Simulation summary

r2SCAN+rVV10 run on Co2HfCSi in Cmcm, neutral interstitial O atom, 30 atoms per supercell, pure elements as reference finished: formation energy = 0.48 eV
DFT-r2SCAN run on ordered Mg0.5Zn1.5Y in P-3m1 finished: density of states within about 0.4 eV of the Fermi level = 0.475 states/eV per atom
DFT-r2SCAN run on Ti2WNi (110) in P4/mmm, t_film = 4.4 Å finished: surface energy = 2.34 J/m²
DFT-r2SCAN run on Au3Cu in Pm-3m, Hg substituting for Au, 8.33% Hg finished: density of states within about 0.4 eV of the Fermi level = 0.270 states/eV per atom
optPBE-vdW run on CaBe2Ge2-type CeNi2As2 (100), t_film = 8.3 Å finished: density of states within about 0.2 eV of the Fermi level = 1.807 states/eV per atom
r2SCAN+SOC run on WNi7 in P-6m2, neutral Ni-site vacancy (site 3 of 3), supercell of 24 atoms, under tungsten-rich conditions (remark: doubtful: it includes the strain energy of another functional's geometry) finished: formation energy = 1.80 eV
HSE12s+SOC run on CdZn2Se3 in P31m finished: calculated smallest direct gap = 1.951 eV
optB88-vdW run on KLaS2 in R-3m finished: calculated smallest direct gap = 2.764 eV